DFT results

With PBE, we obtain for ordered Al1.5Ga0.5O3 (R32) (remark: doubtful: it includes the strain energy of another functional's geometry) an energy relative to the ordered R3 structure of 1.839 meV/atom.